4H-silicon carbide (space group P6_3mc), complex formed by a Cl-on-C substitution and antisite C on the Si sublattice, 4H polytype, charge 0, spin 1/2, on the hexagonal site of C and the quasi-cubic site of Si, about Cs symmetry, nucleus: Cl with 3 Si at 2.18 to 2.51 Å, part of the defect, 2.51 Å from the atom with the most spin by PBEsol on HSE06 geometries (remark: the isotropic part lacks core polarization; in a test radical the isotropic part was over 25% off the all-electron value) → a_iso(³⁵Cl) 31.0 MHz, anisotropic ³⁵Cl hyperfine parameter b (A∥ = a + 2b) 2.60 MHz